First-principles data

Within HSE06 on r²SCAN geometries, an O atom (bonded to 1 In, 1 Ga and 1 Zn at 1.84 to 2.13 Å) in amorphous mixed oxide of indium, gallium and zinc in the atomic proportions 4:2:3 (quenched sample no. 3, free of defects) (remark: such values missed their lab check; a learned potential made the glass) is found to have a ¹⁷O quadrupolar coupling constant C_Q of 4.61 MHz. An O atom (bonded to 2 In and 1 Ga; 3.03 Å from the defect) at interstitial H (charge -1; as a hydroxyl; nearest metals In at 2.6 Å, In at 2.6 Å, In at 2.6 Å, In at 2.8 Å and In at 3.1 Å) in amorphous indium gallium oxide with an atomic In:Ga ratio of 3:1 was studied in r2SCAN (remark: such values missed their lab check; a learned potential made the glass; it may ionize in a larger cell; metals trap two of the electrons, and in HSE06 such forms are almost never as stable as charge +1; includes a lasting rearrangement of the glass), where its ¹⁷O quadrupolar coupling constant C_Q equals 3.35 MHz and its quadrupolar asymmetry parameter ηQ equals 0.34. Within HSE06 on r²SCAN geometries, an O atom (bonded to 1 In, 1 Ga and 2 Zn at 1.91 to 2.33 Å) in a-InGaZnO4 obtained at a quenching rate of 3 K ps⁻¹ (quenched sample no. 1, free of defects) (remark: such values missed their lab check; a learned potential made the glass) is found to have a ¹⁷O quadrupolar coupling constant C_Q of 3.77 MHz. Within HSE06 on r²SCAN geometries, an O atom (bonded to 2 In and 1 Zn; 3.47 Å from the defect) at interstitial H (charge -1; as a hydroxyl; nearest metals Zn at 2.4 Å, Zn at 2.5 Å, In at 2.6 Å, In at 2.6 Å and In at 2.8 Å) in amorphous indium zinc oxide with an atomic In:Zn ratio of 1:2 (remark: such values missed their lab check; a learned potential made the glass; it may ionize in a larger cell; metals trap two of the electrons, and in HSE06 such forms are almost never as stable as charge +1; includes a lasting rearrangement of the glass) is found to have a ¹⁷O quadrupolar coupling constant C_Q of 4.75 MHz. Within LAK on r²SCAN geometries, an O atom (bonded to 1 Ga and 2 Zn at 1.83 to 1.98 Å) in amorphous mixed oxide of indium, gallium and zinc in the atomic proportions 5:1:6 (quenched sample no. 1, free of defects) (remark: such values missed their lab check; a learned potential made the glass) is found to have a ¹⁷O quadrupolar coupling constant C_Q of -3.94 MHz. An O atom (bonded to 3 In; 3.04 Å from the defect) at an O vacancy (charge 0; the missing O was bonded to 3 In; nearest metals In at 1.7 Å, In at 1.9 Å, In at 2.3 Å, In at 3.1 Å and Ga at 3.3 Å) in amorphous In-Ga-Zn oxide (In:Ga:Zn = 2:1:1) was studied in HSE06 on r²SCAN geometries (remark: such values missed their lab check; a learned potential made the glass), where its ¹⁷O quadrupolar coupling constant C_Q equals 4.02 MHz. An O atom (bonded to 2 In, 1 Ga and 1 Zn; 3.23 Å from the defect) at interstitial H (charge -1; as a hydroxyl; nearest metals In at 2.5 Å, In at 2.7 Å, Ga at 2.8 Å, In at 2.8 Å and In at 2.9 Å) in amorphous mixed oxide of indium, gallium and zinc in the atomic proportions 2:2:1 was studied in HSE06 on r²SCAN geometries (remark: such values missed their lab check; a learned potential made the glass; metals trap two of the electrons, and in HSE06 such forms are almost never as stable as charge +1), where its ¹⁷O quadrupolar coupling constant C_Q equals 2.58 MHz. An O atom (bonded to 3 Ga; 2.36 Å from the defect) at an O vacancy (charge 0; the missing O was bonded to 1 In and 3 Ga; nearest metals In at 1.8 Å, Ga at 2.0 Å, Ga at 2.3 Å, Ga at 2.3 Å and Zn at 3.5 Å) in amorphous mixed oxide of indium, gallium and zinc in the atomic proportions 2:3:1 was studied in HSE06 on r²SCAN geometries (remark: such values missed their lab check; a learned potential made the glass), where its ¹⁷O quadrupolar coupling constant C_Q equals 6.21 MHz. Within LAK on r²SCAN geometries, an O atom (bonded to 2 In, 1 Ga and 1 Zn; 2.99 Å from the defect) at an O vacancy holding two H (charge +2; as one H on metal and a hydroxyl; the missing O was bonded to 2 In, 1 Ga and 1 Zn; nearest metals Zn at 2.0 Å, Ga at 2.1 Å, In at 2.5 Å, In at 2.9 Å and Ga at 3.2 Å) in amorphous mixed oxide of indium, gallium and zinc in the atomic proportions 1:2:1 (remark: such values missed their lab check; a learned potential made the glass) is found to have a ¹⁷O quadrupolar coupling constant C_Q of 2.05 MHz. An O atom (bonded to 3 In; 3.01 Å from the defect) at an O vacancy (charge +2; the missing O was bonded to 3 In; nearest metals In at 2.5 Å, In at 2.7 Å, In at 2.8 Å, In at 2.9 Å and In at 3.6 Å) in amorphous In2O3 was studied in LAK on r²SCAN geometries (remark: such values missed their lab check; a learned potential made the glass), where its ¹⁷O quadrupolar coupling constant C_Q equals 4.86 MHz. Within r2SCAN, an O atom (bonded to 2 Ga and 2 Zn; to 1 Ga and 2 Zn without the defect; 3.56 Å from the defect) at interstitial H (charge +1; as a hydroxyl; nearest metals Zn at 2.4 Å, Zn at 2.5 Å, Zn at 2.6 Å, Zn at 2.8 Å and Zn at 2.9 Å) in amorphous mixed oxide of indium, gallium and zinc in the atomic proportions 1:3:6 (remark: such values missed their lab check; a learned potential made the glass; includes a lasting rearrangement of the glass) is found to have a ¹⁷O quadrupolar coupling constant C_Q of -3.12 MHz and a quadrupolar asymmetry parameter ηQ of 0.32. Within LAK on r²SCAN geometries, an O atom (bonded to 2 In, 1 Ga and 1 Zn; 3.72 Å from the defect) at interstitial H (charge -1; as a hydroxyl; nearest metals Ga at 2.3 Å, Zn at 2.4 Å, Zn at 2.5 Å, Ga at 2.6 Å and In at 2.8 Å) in amorphous In-Ga-Zn oxide (In:Ga:Zn = 1:1:2) (remark: such values missed their lab check; a learned potential made the glass; metals trap two of the electrons, and in HSE06 such forms are almost never as stable as charge +1; includes a lasting rearrangement of the glass) is found to have a ¹⁷O quadrupolar coupling constant C_Q of -2.62 MHz. An O atom (bonded to 3 In and 1 Ga at 1.85 to 2.35 Å) in amorphous mixed oxide of indium, gallium and zinc in the atomic proportions 4:1:1 (quenched sample no. 3, free of defects) was studied in r2SCAN (remark: such values missed their lab check; a learned potential made the glass), where its ¹⁷O quadrupolar coupling constant C_Q equals 3.60 MHz and its quadrupolar asymmetry parameter ηQ equals 0.31. Within r2SCAN, an O atom (bonded to 3 Ga; 3.62 Å from the defect) at interstitial H (charge -1; as a hydroxyl; nearest metals Ga at 2.5 Å, Ga at 2.5 Å, Ga at 2.6 Å, Ga at 2.7 Å and Ga at 2.7 Å) in amorphous Ga2O3 (remark: such values missed their lab check; a learned potential made the glass; metals trap two of the electrons, and in HSE06 such forms are almost never as stable as charge +1; includes a lasting rearrangement of the glass) is found to have a ¹⁷O quadrupolar coupling constant C_Q of 5.64 MHz and a quadrupolar asymmetry parameter ηQ of 0.67. An O atom (bonded to 1 In and 3 Zn; 3.66 Å from the defect) at an O vacancy holding one H (charge +1; as H on metal; the missing O was bonded to 2 In and 2 Zn; nearest metals In at 2.1 Å, In at 2.3 Å, Zn at 2.5 Å, Zn at 3.1 Å and In at 3.7 Å) in amorphous mixed oxide of indium, gallium and zinc in the atomic proportions 2:1:2 was studied in r2SCAN (remark: such values missed their lab check; a learned potential made the glass; the sign means little, as η is near 1), where its ¹⁷O quadrupolar coupling constant C_Q equals 2.19 MHz and its quadrupolar asymmetry parameter ηQ equals 0.92. Within LAK on r²SCAN geometries, an O atom (bonded to 2 In and 1 Zn at 2.03 to 2.24 Å) in amorphous mixed oxide of indium, gallium and zinc in the atomic proportions 3:1:2 (quenched sample no. 2, free of defects) (remark: such values missed their lab check; a learned potential made the glass) is found to have a ¹⁷O quadrupolar coupling constant C_Q of -2.29 MHz.